DFT results

crystal  case  theory  remark  result
amorphous In-Ga-Zn oxide (In:Ga:Zn = 2:2:1)  O atom (neighbours Ga at 1.91 Å (which has 4 O), Zn at 2.02 Å (4 O), Zn at 2.05 Å (4 O), In at 2.15 Å (5 O)), defect-free, quenched sample 8, 1 eV broadening, energy scale calibrated to ZnO's measured peak  r²SCAN with half a core hole  not checked against measurements; a learned potential made the glass  peak cross-section of the O K-edge absorption (1st of 4 peaks) 1.29 Mb; peak cross-section of the O K-edge absorption (2nd of 4 peaks) 0.92 Mb; peak cross-section of the O K-edge absorption (3rd of 4 peaks) 0.81 Mb; peak cross-section of the O K-edge absorption (4th of 4 peaks) 0.48 Mb
amorphous oxide of Ga and Zn in the atomic ratio 1:2  O atom (neighbours Ga at 1.89 Å (which has 4 O), Ga at 1.92 Å (4 O), Zn at 2.07 Å (4 O), Zn at 2.25 Å (4 O)), defect-free, quenched sample 2, 1 eV broadening, energy scale calibrated to ZnO's measured peak  LAK with a full core hole on r²SCAN geometries  not checked against measurements; a learned potential made the glass  peak cross-section of the O K-edge absorption (1st of 3 peaks) 1.44 Mb; peak cross-section of the O K-edge absorption (2nd of 3 peaks) 0.83 Mb; peak cross-section of the O K-edge absorption (3rd of 3 peaks) 0.41 Mb
amorphous In-Ga-Zn oxide (In:Ga:Zn = 3:1:1)  O atom (neighbours Ga at 1.89 Å (which has 4 O), Zn at 2.03 Å (4 O), In at 2.23 Å (5 O), In at 2.39 Å (6 O)), defect-free, quenched sample 5, 1 eV broadening, energy scale calibrated to ZnO's measured peak  LAK with a full core hole on r²SCAN geometries  not checked against measurements; a learned potential made the glass  peak cross-section of the O K-edge absorption (1st of 4 peaks) 0.89 Mb; peak cross-section of the O K-edge absorption (2nd of 4 peaks) 0.90 Mb; peak cross-section of the O K-edge absorption (3rd of 4 peaks) 0.77 Mb; peak cross-section of the O K-edge absorption (4th of 4 peaks) 0.55 Mb
amorphous oxide of In and Zn in the atomic ratio 2:1  O atom (neighbours In at 2.14 Å (which has 5 O), In at 2.19 Å (5 O), In at 2.31 Å (4 O), In at 2.54 Å (6 O); 2.1 Å from the defect) at an O vacancy (charge 0; the missing O was bonded to 3 In; nearest metals In at 1.9 Å, In at 2.0 Å, In at 2.5 Å, Zn at 3.0 Å and Zn at 3.1 Å), 1 eV broadening, energy scale calibrated to ZnO's measured peak  LAK with a full core hole on r²SCAN geometries  not checked against measurements; a learned potential made the glass  peak cross-section of the O K-edge absorption (1st of 3 peaks) 0.96 Mb; peak cross-section of the O K-edge absorption (2nd of 3 peaks) 0.65 Mb; peak cross-section of the O K-edge absorption (3rd of 3 peaks) 0.41 Mb
underdense amorphous InGaZnO4 of density 4.75 g/cm³  O atom (neighbours Zn at 2.00 Å (which has 4 O), Zn at 2.05 Å (4 O), In at 2.11 Å (6 O), In at 2.15 Å (5 O)), defect-free, quenched sample 6, 1 eV broadening, energy scale calibrated to ZnO's measured peak  r²SCAN with a full core hole  not checked against measurements; a learned potential made the glass  peak cross-section of the O K-edge absorption (1st of 3 peaks) 1.17 Mb; peak cross-section of the O K-edge absorption (2nd of 3 peaks) 0.77 Mb; peak cross-section of the O K-edge absorption (3rd of 3 peaks) 0.68 Mb
amorphous InGaZnO_x (In/Ga/Zn molar ratio 1/1/2)  O atom (neighbours Zn at 1.90 Å (which has 4 O), Zn at 2.02 Å (4 O), In at 2.11 Å (6 O), In at 2.20 Å (6 O)), defect-free, quenched sample 7, 1 eV broadening, energy scale calibrated to ZnO's measured peak  r²SCAN with a full core hole  not checked against measurements; a learned potential made the glass  peak cross-section of the O K-edge absorption (1st of 2 peaks) 0.95 Mb; peak cross-section of the O K-edge absorption (2nd of 2 peaks) 1.03 Mb
amorphous InGaZnO_x (In/Ga/Zn molar ratio 1/3/6)  O atom (neighbours Ga at 1.84 Å (which has 4 O), Zn at 1.93 Å (4 O), In at 2.21 Å (6 O); 3.0 Å from the defect) at an O vacancy (charge +2; the missing O was bonded to 1 Ga and 3 Zn; nearest metals Zn at 2.0 Å, Zn at 2.0 Å, Ga at 2.2 Å, Zn at 2.8 Å and Ga at 3.0 Å), 1 eV broadening, energy scale calibrated to ZnO's measured peak  LAK with a full core hole on r²SCAN geometries  not checked against measurements; a learned potential made the glass; includes a lasting rearrangement of the glass  peak cross-section of the O K-edge absorption (1st of 3 peaks) 0.90 Mb; peak cross-section of the O K-edge absorption (2nd of 3 peaks) 0.81 Mb; peak cross-section of the O K-edge absorption (3rd of 3 peaks) 0.46 Mb
amorphous InGaZnO_x (In/Ga/Zn molar ratio 1/2/1)  O atom (neighbours Ga at 1.81 Å (which has 4 O), Zn at 1.98 Å (4 O), In at 2.06 Å (5 O)), defect-free, quenched sample 5, 1 eV broadening, energy scale calibrated to ZnO's measured peak  LAK with a full core hole on r²SCAN geometries  not checked against measurements; a learned potential made the glass  peak cross-section of the O K-edge absorption (1st of 3 peaks) 0.79 Mb; peak cross-section of the O K-edge absorption (2nd of 3 peaks) 1.08 Mb; peak cross-section of the O K-edge absorption (3rd of 3 peaks) 0.36 Mb
amorphous InGaZnO_x (In/Ga/Zn molar ratio 1/1/4)  O atom (neighbours Ga at 1.82 Å (which has 5 O), Zn at 1.91 Å (4 O), In at 2.10 Å (6 O)), defect-free, quenched sample 6, 1 eV broadening, energy scale calibrated to ZnO's measured peak  r²SCAN with half a core hole  not checked against measurements; a learned potential made the glass  peak cross-section of the O K-edge absorption (1st of 4 peaks) 1.04 Mb; peak cross-section of the O K-edge absorption (2nd of 4 peaks) 0.94 Mb; peak cross-section of the O K-edge absorption (3rd of 4 peaks) 0.53 Mb; peak cross-section of the O K-edge absorption (4th of 4 peaks) 0.49 Mb
amorphous oxide of In and Zn in the atomic ratio 1:1  O atom (neighbours Zn at 1.99 Å (which has 4 O), In at 2.10 Å (6 O), In at 2.23 Å (6 O), In at 2.28 Å (5 O)), defect-free, quenched sample 5, 1 eV broadening, energy scale calibrated to ZnO's measured peak  r²SCAN with a full core hole  not checked against measurements; a learned potential made the glass  peak cross-section of the O K-edge absorption (1st of 2 peaks) 1.17 Mb; peak cross-section of the O K-edge absorption (2nd of 2 peaks) 0.80 Mb
amorphous oxide of In and Ga in the atomic ratio 1:5  O atom (neighbours Ga at 1.94 Å (which has 5 O), Ga at 1.95 Å (5 O), In at 2.19 Å (6 O), In at 2.41 Å (5 O)), defect-free, quenched sample 1, 1 eV broadening, energy scale calibrated to ZnO's measured peak  r²SCAN with half a core hole  not checked against measurements; a learned potential made the glass  peak cross-section of the O K-edge absorption (1st of 2 peaks) 1.22 Mb; peak cross-section of the O K-edge absorption (2nd of 2 peaks) 1.11 Mb
amorphous oxide of In and Zn in the atomic ratio 1:2  O atom (neighbours Zn at 1.94 Å (which has 4 O), Zn at 1.98 Å (4 O), Zn at 2.00 Å (4 O), In at 2.16 Å (6 O)), defect-free, quenched sample 3, 1 eV broadening, energy scale calibrated to ZnO's measured peak  LAK with a full core hole on r²SCAN geometries  not checked against measurements; a learned potential made the glass  peak cross-section of the O K-edge absorption (1st of 3 peaks) 1.20 Mb; peak cross-section of the O K-edge absorption (2nd of 3 peaks) 0.82 Mb; peak cross-section of the O K-edge absorption (3rd of 3 peaks) 0.44 Mb
amorphous InGaZnO_x (In/Ga/Zn molar ratio 1/4/1)  O atom (neighbours Ga at 1.83 Å (which has 5 O), Ga at 1.86 Å (4 O), Zn at 2.06 Å (5 O)), defect-free, quenched sample 1, 1 eV broadening, energy scale calibrated to ZnO's measured peak  r²SCAN with a full core hole  not checked against measurements; a learned potential made the glass  peak cross-section of the O K-edge absorption (1st of 2 peaks) 1.06 Mb; peak cross-section of the O K-edge absorption (2nd of 2 peaks) 0.85 Mb
amorphous oxide of In and Zn in the atomic ratio 1:3  O atom (neighbours Zn at 1.94 Å (which has 4 O), Zn at 1.96 Å (4 O), Zn at 2.01 Å (4 O), Zn at 2.01 Å (3 O); 2.4 Å from the defect) at an O vacancy (charge 0; the missing O was bonded to 2 In and 1 Zn; nearest metals Zn at 1.2 Å, In at 1.9 Å, In at 2.1 Å, Zn at 3.2 Å and Zn at 3.4 Å), 1 eV broadening, energy scale calibrated to ZnO's measured peak  r²SCAN with a full core hole  not checked against measurements; a learned potential made the glass  peak cross-section of the O K-edge absorption (1st of 4 peaks) 1.22 Mb; peak cross-section of the O K-edge absorption (2nd of 4 peaks) 0.69 Mb; peak cross-section of the O K-edge absorption (3rd of 4 peaks) 0.54 Mb; peak cross-section of the O K-edge absorption (4th of 4 peaks) 0.47 Mb
amorphous InGaZnO_x (In/Ga/Zn molar ratio 3/2/1)  O atom (neighbours Ga at 1.87 Å (which has 4 O), In at 2.08 Å (5 O), Zn at 2.08 Å (5 O), In at 2.20 Å (6 O)), defect-free, quenched sample 8, 1 eV broadening, energy scale calibrated to ZnO's measured peak  r²SCAN with half a core hole  not checked against measurements; a learned potential made the glass  peak cross-section of the O K-edge absorption (1st of 4 peaks) 0.75 Mb; peak cross-section of the O K-edge absorption (2nd of 4 peaks) 1.14 Mb; peak cross-section of the O K-edge absorption (3rd of 4 peaks) 1.12 Mb; peak cross-section of the O K-edge absorption (4th of 4 peaks) 0.61 Mb
amorphous oxide of In and Zn in the atomic ratio 1:5  O atom (neighbours Zn at 1.89 Å (which has 4 O), Zn at 1.92 Å (4 O), Zn at 1.95 Å (4 O), Zn at 2.39 Å (5 O)), defect-free, quenched sample 2, 1 eV broadening, energy scale calibrated to ZnO's measured peak  LAK with a full core hole on r²SCAN geometries  not checked against measurements; a learned potential made the glass  peak cross-section of the O K-edge absorption (1st of 2 peaks) 0.75 Mb; peak cross-section of the O K-edge absorption (2nd of 2 peaks) 1.02 Mb
amorphous oxide of Ga and Zn in the atomic ratio 2:1  O atom (neighbours Ga at 1.83 Å (which has 5 O), Ga at 1.85 Å (4 O), Zn at 1.99 Å (4 O)), defect-free, quenched sample 4, 1 eV broadening, energy scale calibrated to ZnO's measured peak  LAK with a full core hole on r²SCAN geometries  not checked against measurements; a learned potential made the glass  peak cross-section of the O K-edge absorption (1st of 3 peaks) 0.95 Mb; peak cross-section of the O K-edge absorption (2nd of 3 peaks) 1.14 Mb; peak cross-section of the O K-edge absorption (3rd of 3 peaks) 0.43 Mb
amorphous In-Ga-Zn oxide (In:Ga:Zn = 2:3:1)  O atom (neighbours Ga at 1.84 Å (which has 4 O), Ga at 1.84 Å (5 O), In at 2.21 Å (6 O)), defect-free, quenched sample 2, 1 eV broadening, energy scale calibrated to ZnO's measured peak  r²SCAN with half a core hole  not checked against measurements; a learned potential made the glass  peak cross-section of the O K-edge absorption (1st of 3 peaks) 1.12 Mb; peak cross-section of the O K-edge absorption (2nd of 3 peaks) 0.93 Mb; peak cross-section of the O K-edge absorption (3rd of 3 peaks) 0.91 Mb
amorphous oxide of Ga and Zn in the atomic ratio 5:1  O atom (neighbours Ga at 1.83 Å (which has 4 O), Ga at 1.93 Å (4 O), Ga at 2.13 Å (5 O), Zn at 2.24 Å (4 O)), defect-free, quenched sample 1, 1 eV broadening, energy scale calibrated to ZnO's measured peak  r²SCAN with a full core hole  not checked against measurements; a learned potential made the glass  peak cross-section of the O K-edge absorption (1st of 3 peaks) 1.51 Mb; peak cross-section of the O K-edge absorption (2nd of 3 peaks) 0.65 Mb; peak cross-section of the O K-edge absorption (3rd of 3 peaks) 0.49 Mb
amorphous oxide of In and Zn in the atomic ratio 5:1  O atom (neighbours In at 2.08 Å (which has 6 O), In at 2.22 Å (6 O), Zn at 2.25 Å (5 O), In at 2.27 Å (6 O)), defect-free, quenched sample 2, 1 eV broadening, energy scale calibrated to ZnO's measured peak  r²SCAN with half a core hole  not checked against measurements; a learned potential made the glass  peak cross-section of the O K-edge absorption (1st of 5 peaks) 0.98 Mb; peak cross-section of the O K-edge absorption (2nd of 5 peaks) 0.66 Mb; peak cross-section of the O K-edge absorption (3rd of 5 peaks) 0.76 Mb; peak cross-section of the O K-edge absorption (4th of 5 peaks) 1.08 Mb; peak cross-section of the O K-edge absorption (5th of 5 peaks) 0.46 Mb
amorphous In2O3 (a-In2O3)  O atom (neighbours In at 2.20 Å (which has 6 O), In at 2.21 Å (6 O), In at 2.23 Å (6 O), In at 2.31 Å (6 O)), defect-free, quenched sample 6, 1 eV broadening, energy scale calibrated to ZnO's measured peak  LAK with a full core hole on r²SCAN geometries  not checked against measurements; a learned potential made the glass  peak cross-section of the O K-edge absorption (1st of 3 peaks) 1.10 Mb; peak cross-section of the O K-edge absorption (2nd of 3 peaks) 0.81 Mb; peak cross-section of the O K-edge absorption (3rd of 3 peaks) 0.35 Mb
amorphous InGaZnO_x (In/Ga/Zn molar ratio 4/2/3)  O atom (neighbours Zn at 1.92 Å (which has 3 O), Ga at 2.10 Å (5 O), In at 2.10 Å (5 O), In at 2.58 Å (6 O); 3.3 Å from the defect) at an O vacancy (charge 0; the missing O was bonded to 1 In, 1 Ga and 1 Zn; nearest metals Ga at 1.5 Å, In at 1.7 Å, Zn at 2.3 Å, In at 3.2 Å and Zn at 3.4 Å), 1 eV broadening, energy scale calibrated to ZnO's measured peak  r²SCAN with a full core hole  not checked against measurements; a learned potential made the glass  peak cross-section of the O K-edge absorption (1st of 3 peaks) 1.06 Mb; peak cross-section of the O K-edge absorption (2nd of 3 peaks) 0.73 Mb; peak cross-section of the O K-edge absorption (3rd of 3 peaks) 0.79 Mb
amorphous oxide of Ga and Zn in the atomic ratio 1:5  O atom (neighbours Ga at 1.82 Å (which has 4 O), Zn at 1.97 Å (4 O), Zn at 2.04 Å (4 O), Zn at 2.07 Å (4 O)), defect-free, quenched sample 5, 1 eV broadening, energy scale calibrated to ZnO's measured peak  r²SCAN with a full core hole  not checked against measurements; a learned potential made the glass  peak cross-section of the O K-edge absorption (the only peak) 1.21 Mb
amorphous oxide of In and Ga in the atomic ratio 1:2  O atom (neighbours Ga at 1.84 Å (which has 4 O), Ga at 2.08 Å (5 O), In at 2.11 Å (6 O)), defect-free, quenched sample 7, 1 eV broadening, energy scale calibrated to ZnO's measured peak  r²SCAN with half a core hole  not checked against measurements; a learned potential made the glass  peak cross-section of the O K-edge absorption (1st of 3 peaks) 1.35 Mb; peak cross-section of the O K-edge absorption (2nd of 3 peaks) 0.89 Mb; peak cross-section of the O K-edge absorption (3rd of 3 peaks) 0.72 Mb
amorphous InGaZnO_x (In/Ga/Zn molar ratio 2/1/1)  O atom (neighbours Ga at 1.82 Å (which has 4 O), In at 2.13 Å (6 O), In at 2.31 Å (5 O); 2.36 Å from the defect) at an O vacancy (charge 0; the missing O was bonded to 2 Ga and 1 Zn; nearest metals Ga at 1.4 Å, Ga at 1.5 Å, Zn at 2.1 Å, Ga at 2.8 Å and Ga at 3.7 Å), 1 eV broadening, energy scale calibrated to ZnO's measured peak  r²SCAN with a full core hole  not checked against measurements; a learned potential made the glass  peak cross-section of the O K-edge absorption (the only peak) 1.15 Mb
amorphous In-Ga oxide (In:Ga = 2:1)  O atom (neighbours Ga at 2.04 Å (which has 6 O), In at 2.12 Å (5 O), In at 2.19 Å (6 O), In at 2.26 Å (7 O)), defect-free, quenched sample 2, 1 eV broadening, energy scale calibrated to ZnO's measured peak  r²SCAN with half a core hole  not checked against measurements; a learned potential made the glass  peak cross-section of the O K-edge absorption (1st of 3 peaks) 1.27 Mb; peak cross-section of the O K-edge absorption (2nd of 3 peaks) 0.91 Mb; peak cross-section of the O K-edge absorption (3rd of 3 peaks) 0.94 Mb
amorphous InGaZnO_x (In/Ga/Zn molar ratio 4/1/1)  O atom (neighbours Ga at 1.80 Å (which has 4 O), Ga at 1.91 Å (5 O), In at 2.08 Å (5 O)), defect-free, quenched sample 6, 1 eV broadening, energy scale calibrated to ZnO's measured peak  r²SCAN with a full core hole  not checked against measurements; a learned potential made the glass  peak cross-section of the O K-edge absorption (1st of 3 peaks) 1.11 Mb; peak cross-section of the O K-edge absorption (2nd of 3 peaks) 0.72 Mb; peak cross-section of the O K-edge absorption (3rd of 3 peaks) 0.74 Mb
amorphous oxide of In and Ga in the atomic ratio 1:1  O atom (neighbours Ga at 1.82 Å (which has 4 O), Ga at 1.86 Å (4 O), In at 2.15 Å (6 O)), defect-free, quenched sample 5, 1 eV broadening, energy scale calibrated to ZnO's measured peak  r²SCAN with half a core hole  not checked against measurements; a learned potential made the glass  peak cross-section of the O K-edge absorption (1st of 2 peaks) 1.09 Mb; peak cross-section of the O K-edge absorption (2nd of 2 peaks) 0.98 Mb
amorphous InGaZnO_x (In/Ga/Zn molar ratio 10/1/1)  O atom (neighbours Zn at 2.03 Å (which has 5 O), In at 2.11 Å (5 O), In at 2.16 Å (6 O), In at 2.28 Å (7 O)), defect-free, quenched sample 6, 1 eV broadening, energy scale calibrated to ZnO's measured peak  r²SCAN with half a core hole  not checked against measurements; a learned potential made the glass  peak cross-section of the O K-edge absorption (1st of 4 peaks) 0.84 Mb; peak cross-section of the O K-edge absorption (2nd of 4 peaks) 0.81 Mb; peak cross-section of the O K-edge absorption (3rd of 4 peaks) 0.92 Mb; peak cross-section of the O K-edge absorption (4th of 4 peaks) 0.56 Mb